Simulation summary

* substitutional F on the O site in amorphous In-Ga-O (In:Ga = 1:2), O site originally coordinated by Ga (1.78 Å) and two In (2.05 and 2.12 Å): HISS (remark: a learned potential made the glass; not checked against measurements; one site in one model) Fermi level, counted upwards from the conduction band minimum, at which the ion takes two electrons and parts into a neutral O vacancy and a distant ion (charge +1) 0.00 eV
* Cl on O's site in amorphous In-Ga-Zn oxide (In:Ga:Zn = 1:2:1), at an O site originally bonded to Ga at 1.84 Å, Ga at 1.93 Å, In at 2.10 Å, Zn at 2.30 Å: HISS (remark: a learned potential made the glass; not checked against measurements; one site in one model; includes a lasting rearrangement of the glass) Fermi level, counted upwards from the conduction band minimum, at which the ion takes two electrons and parts into a neutral O vacancy and a distant ion (charge +1) 0.19 eV
* Cl on O's site in amorphous In-Zn oxide (In:Zn = 5:1), mean over sites: DFT-HSE06 (remark: a learned potential made the glass; not checked against measurements; the sites that gave a value needn't be typical; some of the neutral vacancies are shallow in r2SCAN, and may ionise in a larger cell) Fermi level, counted upwards from the conduction band minimum, at which the ion takes two electrons and parts into a neutral O vacancy and a distant ion (charge +1) 1.20 eV
* F_O in low-density a-InGaZnO4 (5.53 g/cm³), O site originally coordinated by Ga (1.90 Å) and three In (2.25, 2.25 and 2.32 Å): DFT-HSE06 (remark: a learned potential made the glass; not checked against measurements; one site in one model) Fermi level, counted upwards from the conduction band minimum, at which the ion takes two electrons and parts into a neutral O vacancy and a distant ion (charge +1) -0.34 eV
* Cl on O's site in amorphous In-Ga-Zn oxide (In:Ga:Zn = 5:1:3), mean over sites: DFT-HSE06 (remark: a learned potential made the glass; not checked against measurements; the sites that gave a value needn't be typical; some of the neutral vacancies are shallow in r2SCAN, and may ionise in a larger cell) Fermi level, counted upwards from the conduction band minimum, at which the ion takes two electrons and parts into a neutral O vacancy and a distant ion (charge +1) 0.58 eV